Q: What does ωB97M-V/SMD//B3LYP-D4 give for the bond-cleaving attack of H3PO4 on the Si–O bond of the Si cluster model SiH(SiH3)2-OH in water (direct mechanism with no adduct intermediate, 3 additional explicit waters, etchant concentration 1 mol/L) (remark: this method missed its lab check)?
A: The Gibbs energy barrier at 25 °C (largest rise from the reactants or any minimum reached first) is 58.1 kJ/mol, the log10 of the Eyring rate per bond in s⁻¹ (25 °C, 1 mol/L of etchant) is 2.6 and the log10 of the second-order Eyring rate constant per bond in L mol⁻¹ s⁻¹ (25 °C, dilute limit) is 2.6.